Calculated properties

Calculations on orthorhombic Na3Mg2NbO6 [Fddd] with r2SCAN yield a density of 3.94 g/cm³, an energy above competing phases of 35 meV/atom and a cohesive energy of 5.10 eV/atom. Calculations on hexagonal GeSi8C9 [P63cm] with r²SCAN+rVV10 yield a shear modulus of 198 GPa and a Young's modulus of 459 GPa.